Computed values

gaseous SiMe3(nBu), name: butyltrimethylsilane | G0W0@ωB97X-D3(BJ)//ωB97X-D3(BJ) (remark: not checked against measurements) | binding energy of occupied level 16 counted down from the HOMO, degenerate levels counted once 20.5 eV | binding energy of occupied level 17 counted down from the HOMO, degenerate levels counted once 22.0 eV | binding energy of occupied level 18 counted down from the HOMO, degenerate levels counted once 22.7 eV | binding energy of occupied level 19 counted down from the HOMO, degenerate levels counted once 23.3 eV | binding energy of occupied level 20 counted down from the HOMO, degenerate levels counted once 25.1 eV
β-Mo2N, clean (001) surface, ordered monolayer of the carboxylic acid C5H10O2 (R-COOH → RCOO* + ½ H2, R = butyl), grafting density 3.69 molecules/nm², 2 per simulation cell | optB88-vdW on rev-vdW-DF2 geometries (remark: this kind of calculation missed its lab check; r2SCAN+rVV10's magnetism here may be an artefact; such changes were mostly too negative; noisy by about 0.05 eV) | change in work function after coating (Δφ) -1.00 eV
2H-WSe2:P (P63/mmc, [P] = 3.2×10²⁰ cm⁻³, 1% of Se sites), non-SOC calculation, bulk layered phase, ordered array of charge-neutral dopants, undoped lattice constants from r2SCAN+rVV10 | TASK on r2SCAN+rVV10 geometries (remark: not checked against measurements) | energy shift of the top of the valence band on doping, with the cores of the host atoms lined up 0.072 eV | spectral weight PKm(k) of the valence band edge state 92 % | P contribution to the valence band maximum 3.4 % | ΔE_CBM (doped minus undoped, host cores aligned) 0.016 eV | CBM spectral weight 99 % | P share of the CB edge 0.1 %
F-covered α-cristobalite SiO2(101) (4.9 F atoms/nm²), one impact of a neutral 50 eV Ar atom, incidence along the surface normal, impact parameter 0.67 Å with respect to F at height 0.9 Å and 1.21 Å with respect to Si at depth 0.6 Å, surface temperature 0 K, depth counted downward from the top host atom | r2SCAN molecular dynamics (remark: one trajectory, not a mean) | potential energy change ΔV at 26.6 fs along the trajectory 8.69 eV | potential energy change ΔV at 33.4 fs along the trajectory 12.45 eV | potential energy change ΔV at 66.1 fs along the trajectory 31.64 eV | potential energy change ΔV at 112.8 fs along the trajectory 27.70 eV | potential energy change ΔV at 132.6 fs along the trajectory 25.90 eV | potential energy change ΔV at 169.2 fs along the trajectory 22.65 eV
cleavage of one H atom from adsorbed HN(CH3)2 to form N(CH3)2* and H* on the Sc/Si termination of ScSi(010) (axes chosen so that c < a < b) | RPBE//rev-vdW-DF2 | intrinsic activation energy of the surface step, from the adsorbed reactant 1.10 eV | transition-state level on the energy profile, with the gas-phase reactant as zero 0.58 eV
sapphire (alumina), defect pair of Zr incorporated on the Al sublattice and Y incorporated on the Al sublattice, net charge +1 e | DFT-r2SCAN (remark: such values missed their lab check, which had only other elements) | Al 2p binding-energy shift from the defect-free crystal in the initial-state approximation (average of 2 atoms 2.9 Å from the defect center) 0.34 eV | Al 2p binding-energy shift from the defect-free crystal in the initial-state approximation (average of 3 atoms 3.0 Å from the defect center) 0.44 eV
In-Ga-Zn oxide (amorphous, 3:2:1 metal atomic ratio), O atom (bonded to 1 Ga and 2 Zn; 3.80 Å from the defect) at an O vacancy holding two H (charge +2; as one H on metal and a hydroxyl; the missing O was bonded to 2 In and 1 Ga; nearest metals In at 2.0 Å, In at 2.1 Å, Ga at 2.8 Å, Ga at 3.0 Å and Ga at 3.4 Å) | DFT-r2SCAN (remark: not checked against measurements; a learned potential made the glass; without the cell's charged background, about 0.2 eV higher per unit of positive charge; with the core hole its sign may differ) | O 1s XPS binding energy shift (initial-state approximation) referenced to the mean of all O sites in the defect-free film -0.20 eV | initial-state chemical shift of the O 1s XPS binding energy from the same atom's defect-free value 0.00 eV
HCOO adsorbed on the (111) face of rhodium already covered with 1.3 cyclopentadienyl ligands per square nanometer, lateral cell area: 1.57 nm² | rev-vdW-DF2 (remark: this method missed its lab check on clean surfaces; the clean surface's cell may differ in width) | ΔE_ads relative to the clean surface (positive = weaker adsorption) -0.12 eV
magnesium oxide, vacancy-assisted diffusion of substitutional Li on Mg sites, path: the lowest for long-range travel, charge -3 | DFT-r2SCAN (remark: the pair may not be bound; a rival form or path lies close; not checked against measurements) | migration volume ΔVm = ∂Em/∂P 5.7 Å³ | dE_m/dε for in-plane biaxial strain, (001) plane (ε > 0 in tension, min. over orientations) -97 meV/% | biaxial strain sensitivity of the activation energy for migration, (001) plane, tension positive, signed maximum over orientations -73 meV/% | minimum strain derivative of the migration barrier over orientations, uniaxial stress along [110] (tensile strain positive) -116 meV/% | max. dE_m/dε over orientations (uniaxial stress ∥ [110], tensile ε > 0) 24 meV/%
gas-phase reaction AlH3(py) → AlH3 + pyridine, py: pyridine | a collision-limit estimate on ωB97M-V//PBE0-D3(BJ) (remark: not checked against measurements) | log₁₀ of the upper-bound high-pressure-limit rate coefficient in s⁻¹ at 200 °C 3.4 | log₁₀ of the upper-bound high-pressure-limit rate coefficient in s⁻¹ at 300 °C 5.8 | log₁₀ of the upper-bound high-pressure-limit rate coefficient in s⁻¹ at 400 °C 7.4
Al0.67Sc0.33N (wurtzite), Y content 16.7% of cation sites, film orientation (0001), biaxial strain +3%, one Al24Sc16Y8N48 SQS, switching path: uniform, via layered hexagonal | r2SCAN+rVV10 (remark: this method missed its lab check; real films switch at far lower fields) | Ec (intrinsic, max. path slope, forward) 9.3 MV/cm | homogeneous-switching coercive field from the path's steepest slope, backward 9.5 MV/cm
the reaction CuH* → Cu* + H* on Al/Cu-terminated η2-CuAl(001) (axes b < c < a) | r2SCAN+rVV10//rev-vdW-DF2 (remark: this method puts whole depositions too far uphill) | reaction energy with each species adsorbed separately 0.74 eV
amorphous form of Ga2O3, O atom (bonded to 3 Ga; 3.05 Å from the defect) at an O vacancy with one H 3.0 Å away (charge -1; as H on metal; the missing O was bonded to 3 Ga; the metals nearest to the vacant site are Ga at 1.0 Å, Ga at 1.8 Å, Ga at 2.5 Å, Ga at 3.0 Å and Ga at 3.2 Å) | DFT-r2SCAN (remark: not checked against measurements; a learned potential made the glass; metals trap two of the electrons; includes a lasting rearrangement of the glass; without the cell's charged background, about 0.2 eV higher per unit of positive charge; with the core hole its sign may differ) | O 1s XPS binding energy shift (initial-state approximation) referenced to the mean of all O sites in the defect-free film -0.17 eV | initial-state chemical shift of the O 1s XPS binding energy from the same atom's defect-free value 0.05 eV
MoN (Pnma), Ge on Mo's site | DFT-r2SCAN (remark: not checked against measurements; the perfect host can distort, which makes this less sure) | defect formation energy of dissolved Ge, chemical potentials fixed by bulk Ge and bulk Mo 3.70 eV
bare monoclinic HfO2(-111), ligand transfer O* + CH3COCl → O-CO(CH3)* + Cl*, which hands Cl to a top Hf atom (originally bonded to 6 O), 1.31 nm² cell | HSE06-D3(BJ)//r2SCAN+rVV10 (remark: not checked against measurements) | adsorption energy before reaction (negative if bound) -1.09 eV | reaction energy from the separated reactants to the product -3.06 eV
oxygen vacancy close to the interface between amorphous SiO2 and (-201) β-Ga2O3, 2.9 Å into the β-Ga2O3 layer from interface 1, site with 4 gallium neighbours | DFT-r2SCAN (remark: one site in one model; shallow levels aren't counted) | thermodynamically stable charge state with Fermi level at the valence band edge of β-Ga2O3 2 e | favoured charge state q at EF = E_CBM of β-Ga2O3 -2 e
HZO (Pc), defect pair of C incorporated on the O sublattice and Al incorporated on the Zr sublattice, polar o-phase, alternating Hf/Zr (001) layers, q = +3, 3-coordinate O site, defect point group C1 | DFT-r2SCAN | average C–O bond length over 2 bonds to the defect C 1.300 angstrom | average Al–O bond length over 3 bonds to the defect Al 1.831 angstrom | net μ_spin 0 Bohr magnetons
H_i near the Al2O3/GaAs(001) interface with As termination, 8.8 Å into the GaAs from interface 1, the upper As-terminated (001) face of GaAs against Al2O3, bonded to 1 As + 1 Ga at charge +1, bonded to 1 Ga at charge -1 | DFT-r2SCAN (remark: one site in one model; a metastable level in HSE06; the same calculation in HSE06 missed its lab check) | ε(0/-1) − E_VBM, GaAs 0.20 eV
TaN (P-62m), interstitial S, another low site, S takes a site of N and pushes that atom out, S next to 5 Ta and 3 N, host N displaced off the lattice sites, 0.20 Å from the nearest ideal N site | DFT-r2SCAN | d_min(S-Ta) 2.21 angstrom | d_min(S-N) 2.51 angstrom
the seventh transition state in the aqueous cleavage of the Si-N bond of Si(NH2)2(OH)-N(SiH3)2 (a cluster model of silicon nitride) by HF with H3PO4, 3 further explicit waters, etchant at 1 mol/L, its parts already together, associative path; at this point: Si-N breaks | ωB97M-V/SMD//B3LYP-D4 | Si-N WBO (bond to leaving group) 0.19 | IAO partial charge of the central Si 1.85 e | intrinsic atomic orbital (IAO) charge of the departing nitrogen -1.14 e
bond-breaking step that turns adsorbed Hf(NH)Br3 into adsorbed HfNBr3 plus hydrogen adatom on Hf/N-terminated HfN(100) | rev-vdW-DF2 | r(N···H) of the scissile bond in the transition structure 1.55 angstrom | rigid-slab imaginary frequency at the first-order saddle point, given as a positive number 1374 1/cm | net QTAIM charge on the adsorbate in the transition state -1.48 e | ZPE correction to the forward barrier -0.14 eV
amorphous In-Ga-O with In:Ga = 1:5, O atom (neighbours Ga at 1.94 Å (which has 5 O), Ga at 1.95 Å (5 O), In at 2.19 Å (6 O), In at 2.41 Å (5 O)), non-defective cell, melt-quench realization 1, spectrum broadened by 1 eV, photon energies calibrated using the experimental ZnO peak | r2SCAN with a full core hole (remark: not checked against measurements; a learned potential made the glass) | O K-edge absorption cross section at the 1st of 3 peaks 1.23 Mb | σ_abs at O K-edge peak 2 of 3 0.62 Mb | O K-edge absorption cross section at the 3rd of 3 peaks 0.92 Mb
InAlP2 (P-4m2), interstitial Ta | DFT-r2SCAN | distance between Ta and its nearest neighbor P in the +4 charge state 2.39 angstrom | distance between Ta and its nearest neighbor Al in the +2 charge state 2.68 angstrom | distance between Ta and its nearest neighbor Al in the +1 charge state 2.65 angstrom | distance between Ta and its nearest neighbor Al in the 0 charge state 2.66 angstrom | distance between Ta and its nearest neighbor Al in the -1 charge state 2.62 angstrom
amorphous In-Zn oxide (In:Zn = 1:1), O atom (bonded to 3 In and 1 Zn; 3.78 Å from the defect) at interstitial H (charge +1; as a hydroxyl; nearest metals Zn at 2.5 Å, Zn at 2.5 Å, In at 2.7 Å, In at 3.0 Å and In at 3.0 Å) | HSE06 on r2SCAN geometries (remark: such values missed their lab check; a learned potential made the glass) | C_Q(¹⁷O) 4.06 MHz